PET-OMat-S (machine-learned potential) gives Co9TaHf2 in R-3m a heat of formation of -0.21 eV/atom.

SevenNet-0 (machine-learned potential) predicts that MnCo2Pt5Ni2 in P2/m (remark: without LO-TO splitting) has an ω_max(Γ) of 218 1/cm.

DFT-PBEsol gives NbIrPb in F-43m (remark: doubtful) a mh* (harmonic average over directions) of 0.709 m_0.

DFT-r2SCAN predicts that PdMoTiHf in P4mm has a volume of 16.9 Å^3/atom.